Computed values

| compound | case | theory | ionization potential [eV] |
|---|---|---|---|
| monoclinic Ga2O3 | (100)-oriented surface | r²SCAN | 7.3 |